First-principles data

formula & system & functional & remark & result \\
\hline
AlH₂(CH₃) adsorbate on the Al/Ni-terminated NiAl(110) facet & - & rev-vdW-DF2 & - & zero-point energy change on adsorption (ΔZPE) 0.08 eV; net QTAIM charge on the adsorbate 0.03 e; adsorption-induced work function shift Δφ for a surface area of 0.94 nm² per adsorbate -0.21 eV; highest adsorbate normal-mode frequency (harmonic approximation) 3020 cm^-1 \\
WBr4 adsorbed on Si-terminated tetragonal WSi2(112) & - & rev-vdW-DF2 & the surface itself rearranges & zero-point energy change on adsorption (ΔZPE) 0.02 eV; net QTAIM charge on the adsorbate -0.92 e; adsorption-induced work function shift Δφ for a surface area of 1.24 nm² per adsorbate 0.53 eV; highest adsorbate normal-mode frequency (harmonic approximation) 204 cm^-1 \\
SiCl₃CH₃(ads) on Mo₅Si₃(110) with Si termination & - & rev-vdW-DF2 & - & zero-point energy change on adsorption (ΔZPE) 0.01 eV; net QTAIM charge on the adsorbate -0.05 e; adsorption-induced work function shift Δφ for a surface area of 1.01 nm² per adsorbate 0.02 eV; highest adsorbate normal-mode frequency (harmonic approximation) 3034 cm^-1 \\
CH₃CH(CH₃)NC(CH₃)NC(CH₃)CH₃ adsorbate on the Co/Si-terminated CoSi(100) facet & - & rev-vdW-DF2 & - & zero-point energy change on adsorption (ΔZPE) 0.05 eV; net QTAIM charge on the adsorbate -1.18 e; adsorption-induced work function shift Δφ for a surface area of 1.56 nm² per adsorbate -0.98 eV; highest adsorbate normal-mode frequency (harmonic approximation) 3121 cm^-1 \\
AlH₂(CH₃) adsorbate on the Al/Sc-terminated Al₃Sc(111) facet & - & rev-vdW-DF2 & some starts fell apart, so it may be short-lived & zero-point energy change on adsorption (ΔZPE) 0.04 eV; net QTAIM charge on the adsorbate -0.84 e; adsorption-induced work function shift Δφ for a surface area of 1.16 nm² per adsorbate -0.19 eV; highest adsorbate normal-mode frequency (harmonic approximation) 3026 cm^-1 \\
Ru(PhEt)(chd) adsorbed on Ru(10-11) & PhEt: ethylbenzene, chd: 1,3-cyclohexadiene & rev-vdW-DF2 & - & zero-point energy change on adsorption (ΔZPE) -0.08 eV; net QTAIM charge on the adsorbate -0.12 e; adsorption-induced work function shift Δφ for a surface area of 1.59 nm² per adsorbate -1.17 eV; highest adsorbate normal-mode frequency (harmonic approximation) 3086 cm^-1 \\
C₂H₂ adsorbed at the Ru/Si-terminated (110) face of CsCl-type RuSi & - & rev-vdW-DF2 & - & zero-point energy change on adsorption (ΔZPE) 0.11 eV; net QTAIM charge on the adsorbate -1.45 e; adsorption-induced work function shift Δφ for a surface area of 0.97 nm² per adsorbate -0.37 eV; highest adsorbate normal-mode frequency (harmonic approximation) 3042 cm^-1 \\
SiF₃CH₃/Ir(111) & - & rev-vdW-DF2 & - & zero-point energy change on adsorption (ΔZPE) 0.01 eV; net QTAIM charge on the adsorbate -0.05 e; adsorption-induced work function shift Δφ for a surface area of 1.03 nm² per adsorbate -0.09 eV; highest adsorbate normal-mode frequency (harmonic approximation) 3039 cm^-1 \\
CH₃CH(CH₃)OH/Ni(111) & - & rev-vdW-DF2 & - & zero-point energy change on adsorption (ΔZPE) 0.02 eV; net QTAIM charge on the adsorbate 0.02 e; adsorption-induced work function shift Δφ for a surface area of 0.85 nm² per adsorbate -1.07 eV; highest adsorbate normal-mode frequency (harmonic approximation) 3516 cm^-1 \\
N₂H₄/Rh(111) & - & rev-vdW-DF2 & - & zero-point energy change on adsorption (ΔZPE) 0.08 eV; net QTAIM charge on the adsorbate 0.26 e; adsorption-induced work function shift Δφ for a surface area of 1.01 nm² per adsorbate -1.51 eV; highest adsorbate normal-mode frequency (harmonic approximation) 3384 cm^-1 \\
SiHF3 adsorbed on Si-terminated PtSi(011) (axes b < a < c) & - & rev-vdW-DF2 & - & zero-point energy change on adsorption (ΔZPE) 0.02 eV; net QTAIM charge on the adsorbate -0.05 e; adsorption-induced work function shift Δφ for a surface area of 1.58 nm² per adsorbate 0.14 eV; highest adsorbate normal-mode frequency (harmonic approximation) 2287 cm^-1 \\
TaF4 adsorbed on Al-terminated Al3Ta(110) & - & rev-vdW-DF2 & - & zero-point energy change on adsorption (ΔZPE) 0.01 eV; net QTAIM charge on the adsorbate -1.89 e; adsorption-induced work function shift Δφ for a surface area of 1.4 nm² per adsorbate 0.02 eV; highest adsorbate normal-mode frequency (harmonic approximation) 461 cm^-1 \\
BI₃/Cu(111) & - & rev-vdW-DF2 & some starts fell apart, so it may be short-lived & zero-point energy change on adsorption (ΔZPE) -0.02 eV; net QTAIM charge on the adsorbate -0.39 e; adsorption-induced work function shift Δφ for a surface area of 0.9 nm² per adsorbate -0.62 eV; highest adsorbate normal-mode frequency (harmonic approximation) 392 cm^-1 \\
(CH₃)₂NNH₂ adsorbate on the N/Ti-terminated TiN(100) facet & - & rev-vdW-DF2 & - & zero-point energy change on adsorption (ΔZPE) 0.07 eV; net QTAIM charge on the adsorbate -0.02 e; adsorption-induced work function shift Δφ for a surface area of 1.07 nm² per adsorbate -0.89 eV; highest adsorbate normal-mode frequency (harmonic approximation) 3344 cm^-1 \\
Ni(iPr-dad)2 adsorbed on Ni-terminated δ-Ni2Si(100) (axes b < a < c) & iPr-dad: 1,4-diisopropyl-1,4-diazabutadiene & rev-vdW-DF2 & - & zero-point energy change on adsorption (ΔZPE) -0.07 eV; net QTAIM charge on the adsorbate -0.01 e; adsorption-induced work function shift Δφ for a surface area of 1.57 nm² per adsorbate -1.33 eV; highest adsorbate normal-mode frequency (harmonic approximation) 3075 cm^-1 \\
adsorbed SiF₃I on the Si termination of C49-TiSi₂(021) (indexed with a < c < b) & - & rev-vdW-DF2 & - & zero-point energy change on adsorption (ΔZPE) 0.02 eV; net QTAIM charge on the adsorbate -0.04 e; adsorption-induced work function shift Δφ for a surface area of 1.36 nm² per adsorbate 0.00 eV; highest adsorbate normal-mode frequency (harmonic approximation) 945 cm^-1 \\